Within HSEsol, ordered PbS0.4Se0.2Te0.4 [No. 107] (+0.8% biaxial strain in the (110) plane) is found to have a computed lowest direct band-gap energy E_dir of 0.928 eV.